PBEsol predicts that Ca₂TiNbO₆ (space group P4/mmm) has a lowest optical phonon at the zone centre (negative if imaginary) of -29.15 cm⁻¹.